Calculated properties

With r²SCAN, we obtain for an O atom (bonded to 3 In and 1 Zn; 3.08 Å from the defect) at an O vacancy with one H 2.1 Å away (charge -1; as H on metal; the missing O was bonded to 1 In and 3 Zn; the metals nearest to the vacant site are Zn at 1.6 Å, Zn at 1.9 Å, In at 2.0 Å, Zn at 2.7 Å and Zn at 3.3 Å) in a-InGaZnO (In:Ga:Zn = 3:1:1) (remark: such values missed their lab check; a learned potential made the glass; it may ionize in a larger cell; metals trap two of the electrons, and in HSE06 such forms are almost never as stable as charge +1) a C_Q(¹⁷O) of -2.30 MHz and an asymmetry ηQ of the quadrupole coupling tensor of 0.57.
Calculations on interstitial Ag in ferroelectric LiTaO3 (R3c) with HSE06 (remark: a lower state may be missing; a further charge may be stable; the guest may have taken a host atom's site; this method missed its lab check) yield a q_min (lowest stable charge state) of 0.00 e.
Calculations on an O atom (bonded to 3 Ga; 3.13 Å from the defect) at an O vacancy (charge 0; the missing O was bonded to 1 In, 1 Ga and 1 Zn; nearest metals In at 1.3 Å, Ga at 1.7 Å, Zn at 3.2 Å, In at 3.4 Å and Zn at 3.5 Å) in a-InGaZnO (In:Ga:Zn = 1:2:1) with HSE06 on r²SCAN geometries (remark: such values missed their lab check; a learned potential made the glass; includes a lasting rearrangement of the glass) yield a C_Q(¹⁷O) of 5.65 MHz.
With RPBE on r²SCAN+rVV10 geometries, we obtain for isolated Cs atom on substrate-free 1T-PtS2 single layer with a cross-layer S vacancy pair on nearest-neighbour top and bottom sites (remark: not checked against measurements; the empty opening is metastable) an activation energy for penetration of the sheet from the site where it lands of 5.08 eV.